Simulation summary

am-InGaZnO4, O atom (bonded to 1 In, 2 Ga and 1 Zn; 2.91 Å from the defect) at interstitial H (charge -1; as H on metal; nearest metals In at 1.8 Å, Zn at 2.0 Å, In at 2.2 Å, In at 2.7 Å and Zn at 2.8 Å) by LAK on r²SCAN geometries (remark: such values missed their lab check; a learned potential made the glass; usually not the lowest form at this charge) → C_Q (e²qQ/h) of ¹⁷O 3.61 MHz